DFT results

Formula	Symmetry	Case	Method	Adsorption energy of atomic hydrogen on a surface anion [eV]
CuMg2V2O8	P21/c	(101) surface	r2SCAN+U	-1.61
MgMnO3	R-3	(0001) surface	r2SCAN+U	-0.74